crystal, space group, system, functional, remark, result
RuAsO4, I41md, "N substituting for O (next to 2 As and 1 Ru), 1 in 16", OFR2, doubtful: it includes the strain energy of another functional's geometry, substitution energy 2.34 eV
GdO2, C2/m, "(010) surface, 3.9 Å thick film", LDA+U+SOC, -, electron affinity (EA) 1.90 eV
TaHfSSe3, P3m1, "Br-on-S substitution (Br_S), 1/4 substitution", optB88-vdW, "doubtful: the average over energy may be far from the value at the Fermi level itself, and can even change the other way", "near-Fermi-level density of states (DOS, window half-width ≈ 0.4 eV) 0.319 states/eV per atom"
Ir5Ta4Hf, P4/mmm, "(110) surface, 6.1 Å thick film", HSE06, -, workfunction 4.54 eV
anticotunnite Li2O, -, "(010) surface, 4.6 Å thick film", optB88-vdW, -, electron affinity (EA) 1.70 eV
Ni10Pd2Pt2CoMn, I4/mmm, -, PBEsol, -, total magnetic moment per atom 0.74 Bohr magnetons per atom
ZnLa2Ge, Fm-3m, "K-on-La substitution (K_La), 1/16 substitution", PBEsol, -, substitution energy 1.53 eV
Sc5GeS5, -, "(100) film, about 11 Å thick (on the ordered crystal's own axes), with In for the outermost Sc", PBEsol, -, mean nearest-neighbor separation 2.531 angstrom; separation of the outermost nuclei along the surface normal 9.911 angstrom; nearest-neighbour separation between a substitutional atom and the host film 2.623 angstrom